At the r²SCAN level, a (010) slab of orthorhombic Ti (space group Cmcm) (outermost layer Ti, subsurface Ti and Ti) shows a tensile surface stress τ averaged over in-plane directions of 0.8 N/m.
According to HSE06, the Ga_Al–Ti_Al center in AlN has an association energy (Ga_Al^{×} + Ti_Al^{•} → (Ga_Al-Ti_Al)^{•}, energy cost of separating the pair) of 0.02 eV, an association energy (Ga_Al^{×} + Ti_Al^{×} → (Ga_Al-Ti_Al)^{×}, energy cost of separating the pair) of 0.00 eV and an association energy (Ga_Al^{×} + Ti_Al′ → (Ga_Al-Ti_Al)′, energy cost of separating the pair) of -0.03 eV.
At the HSE06 level, a (11-20) slab of hexagonal La3WO6(BO3) (space group P6_3) (outermost layer La, subsurface La and 2 O, from the bulk band edges) shows a VBM depth below vacuum of 5.94 eV.
According to r2SCAN+U, a (010) slab of triclinic Fe2P2O7 (space group P-1) (outermost layer 2 O, subsurface Fe) has an on-site magnetic moment μ of the outermost Fe atoms of 3.38 μB.